## MoZrTi2Te8, neutral tellurium vacancy (next to 2 Ti and 1 Zr) in a sheet, 24-atom cell
mBEEF results
remark: not the ground state; doubtful
workfunction: 5.19 eV

## Pt2B, (10-11)-cut slab, about 10 Å thick, with Ni for the outermost Pt
r²SCAN results
workfunction: 5.45 eV

## Pd2SrSb2, (100)-cut slab, about 14 Å thick, with Pt for the outermost Pd
r²SCAN results
workfunction: 4.07 eV

## Pd2PtMg3(101) surface (P4/mmm, tetragonal), 11.5 Å film
r2SCAN+SOC results
workfunction: 3.66 eV

## Nb3Ti3GeSi2(10-10) surface (P-62m, hexagonal), 11.8 Å film
SG4 results
workfunction: 4.07 eV

## Au2RhY(100) surface (I-4m2, tetragonal), 10.4 Å film
GGA-PBEsol results
workfunction: 3.91 eV

## ZrPo(10-10) surface (P6_3/mmc, hexagonal), 16.3 Å film
GGA-PBEsol results
workfunction: 3.60 eV

## Ca2NiC2 (P-3m1), (010) surface, 8.9 Å film
GGA-PBEsol results
workfunction: 3.01 eV

## FeNi, (110)-cut slab, about 10 Å thick ({110} on the underlying cubic axes)
r²SCAN results
workfunction: 4.07 eV

## LaScRhSi2 (I-4m2), (100) surface, 4.2 Å film
r2SCAN+SOC results
workfunction: 2.62 eV

## ZnNiAs(001) surface (P4/nmm, tetragonal), 5.5 Å film
HSE06 results
workfunction: 4.80 eV

## Cu2V(10-10) surface (P6/mmm, hexagonal), 17.9 Å film
optB86b-vdW results
workfunction: 5.24 eV

## NbZrCAs(11-20) surface (P-3m1, trigonal), 5.0 Å film
HSE06 results
workfunction: 3.93 eV

## ZnCa(110) surface (Pm-3m, cubic), 5.1 Å film
r²SCAN results
workfunction: 3.04 eV

## NiTa(001) surface (P4/nmm, tetragonal), 11.5 Å film
r2SCAN+rVV10 results
workfunction: 4.68 eV

## AlNi2Nb(110) surface (P4/mmm, tetragonal), 5.9 Å film
r²SCAN results
workfunction: 4.40 eV

## GaFe6(0001) surface (R-3m, rhombohedral), 5.7 Å film
HISS results
remark: doubtful: the cells may be in different spin or electronic states, so their differences needn't come from the stated change
workfunction: 3.27 eV

## Al2PdFe2B2(100) surface (Cmmm, orthorhombic), 4.3 Å film
HSE06 results
workfunction: 4.42 eV

## Mn2La3N5(010) surface (Immm, orthorhombic), 3.7 Å film
r²SCAN results
remark: not the ground state
workfunction: 2.80 eV

## Y2Sb, (001)-cut slab, about 8 Å thick, with Lu for the outermost Y
GGA-PBEsol results
workfunction: 2.91 eV

## AlRu2W(110) surface (Fm-3m, cubic), 4.3 Å film
vdW-DF-cx results
workfunction: 4.86 eV

## TaZr3Si2(110) surface (Fmm2, orthorhombic), 4.5 Å film
rMS-RPBEl results
workfunction: 3.45 eV

## PdVS2(11-20) surface (P-6m2, hexagonal), 4.6 Å film
LDA results
workfunction: 4.94 eV

## AlTi2O5(001) surface (Cmcm, orthorhombic), 14.5 Å film
optPBE-vdW results
workfunction: 3.63 eV

## WOF3 (Cmcm, orthorhombic), nanosheet, 2 layers
vdW-DF2 results
remark: doubtful
workfunction: 5.85 eV

## InSe, (001) film, about 9 Å thick, with Pb for the outermost In
LDA results
workfunction: 3.75 eV

## AlAu(010) surface (Pnma, orthorhombic), 7.0 Å film
r2SCAN+SOC results
workfunction: 4.30 eV

## SnLaO, (100)-cut slab, about 10 Å thick (on the ordered crystal's own axes), with Lu for the outermost La
rev-vdW-DF2 results
workfunction: 3.44 eV

## Ga2NiRh3(11-20) surface (P-3m1, trigonal), 6.3 Å film
r²SCAN results
workfunction: 4.73 eV

## Hf2ZnSi, (010) film, about 9 Å thick (on the ordered crystal's own axes)
HSE06 results
workfunction: 4.01 eV

## Al2Cr3WC2(11-20) surface (P3m1, trigonal), 5.7 Å film
HSE06 results
remark: doubtful
workfunction: 4.24 eV

## CoNbTi2(110) surface (P4/mmm, tetragonal), 4.2 Å film
GGA-PBEsol results
workfunction: 4.19 eV